With rev-vdW-DF2, we obtain for ScHf<sub>3</sub>Nb<sub>2</sub> (space group P-62m, #189) a volume of 21.0 Å³ per atom.